| crystal | symmetry | case | method | remark | result | experiment |
|---|---|---|---|---|---|---|
| NbCoPb | F-43m | - | EV93 | - | electron effective mass 1.35 m_e | - |
| Ca3Pd | Pnma | - | TM | - | density of states N(E) averaged over approximately E_F ± 0.4 eV 0.685 states/eV per atom | - |
| (110)-oriented tetragonal Ni₅Cu surface | P4/mmm | 3.5 Å thick film | PBEsol+SOC | doubtful: it includes the strain energy of another functional's geometry | specific surface energy 2.46 J/m2 | - |
| (11-20)-oriented hexagonal GdCuGe surface | P6₃/mmc | 8.4 Å thick film | hybrid DFT (HSE06) | - | net magnetization 2.35 μB/atom | - |
| tetragonal Ta₂MoPd | P4/mmm | - | PET-OMat-S (machine-learned potential) | - | G_Hill 69.92 GPa; isotropic Young's modulus in the Voigt–Reuss–Hill (VRH) scheme 188.3 GPa; single-crystal elastic constant C11 310.4 GPa; single-crystal elastic constant C12 161.1 GPa; single-crystal elastic constant C13 161.2 GPa; single-crystal elastic constant C33 261.1 GPa | - |
| Chevrel-phase Mo₃S₄ | - | - | optB86b-vdW | - | theoretical largest energy gap near the Fermi level 0.410 eV; theoretical HOMO-LUMO gap 0.000 eV | band gap 0 eV (Mo6PbS8 type, a metal, no gap) |
| (001)-oriented monoclinic RhPt₂Cu₈ surface | C2/m | 11.1 Å thick film | DFT (PBEsol) | - | E_vac − E_F 4.75 eV | - |
| orthorhombic Mg₄STe₃ | Pmn2₁ | Sb(S), site fraction 1/4 | DFT (PBEsol) | - | net magnetic moment of the simulation cell (spin only) 1 μ_B; maximum atom-resolved spin moment 0.312 μ_B | - |
| (110)-oriented tetragonal Mg₂ZrTi surface | P4mm | 8.4 Å thick film | DFT (r2SCAN) | - | average nearest-neighbor distance ⟨d_NN⟩ 2.908 Å; slab thickness d between the centres of the outermost atoms 6.525 Å; shortest nearest-neighbor distance 2.774 Å | - |
| (110)-oriented orthorhombic BaYAgSe₃ surface | Cmcm | 8.1 Å thick film | vdW-DF3-opt2 | - | theoretical E_gap 1.80 eV | - |
| HfPtS₃Se | - | P(Se) in a sheet, P doping level: 25% | HSEsol | - | theoretical largest energy gap near the Fermi level 1.416 eV; theoretical HOMO-LUMO gap 1.416 eV; net magnetic moment of the simulation cell (spin only) 1 μ_B; maximum atom-resolved spin moment 0.330 μ_B | - |
| CrIrNi | - | (010)-oriented slab, slab thickness of about 8 Å, indexed in the ordered cell, Cr atoms nearest the surface replaced with Mn | DFT-LDA | doubtful | density of states N(E) averaged over approximately E_F ± 0.2 eV 0.991 states/eV per atom; spin polarization near E_F 10.03 %; maximum atom-resolved spin moment 2.557 μ_B | - |
| monoclinic La₃Ag₄Sn₂Ge₂ | C2/m | In(Sn), site fraction 1/6 | rev-vdW-DF2 | - | density of states N(E) averaged over approximately E_F ± 0.4 eV 0.339 states/eV per atom | - |
| (100)-oriented tetragonal AuAg₂SiSe₄ surface | I-42m | 14.4 Å thick film | BEEF-vdW | - | density of states N(E) averaged over approximately E_F ± 0.2 eV 0.532 states/eV per atom | - |
| (110)-oriented tetragonal TiTa₂Mo₃ surface | P4/mmm | 9.0 Å thick film | DFT (PBEsol) | - | E_vac − E_F 4.65 eV | - |
| orthorhombic Ti₃Ir₂NiInAl₂ | Amm2 | - | TASK | - | density of states N(E) averaged over approximately E_F ± 0.2 eV 0.179 states/eV per atom | - |